r2SCAN meta-GGA predicts that Na migration by the interstitial mechanism in NbB2 (P6/mmm) has a Na magnetic moment in the lowest-energy configuration of 0 μ_B, a defect-induced volume change upon relaxation, lowest-energy state of 22.5 Å^3, a shortest Na–B interatomic distance in the most stable configuration of 2.08 Å and a shortest Na–Nb interatomic distance in the most stable configuration of 2.59 Å.